{"compound": "TaCsAs2O8", "space_group": "C2/m", "method": "PET-MAD-S 1.6 (machine-learned potential)", "cell volume per atom [Å^3/atom]": 18.0}
{"compound": "AlLa2Si", "space_group": "Amm2", "system": "-4.5% biaxial (010) strain at constant perpendicular cell length", "method": "r²SCAN", "average nearest-neighbour interatomic distance [Å]": 2.799, "shortest Al–neighbor distance in the first coordination shell [Å]": 2.535, "maximum first-shell bond length around aluminum [Å]": 2.536}